Simulation summary

We ran r2SCAN on Be₂GeO₄(011) [Pnma] and found that its surface energy is 0.79 J/m2. When LiLuMo₃O₈(10-12) [P6₃mc] is calculated with r2SCAN+U (remark: may be polar), the surface energy is 1.53 J/m2.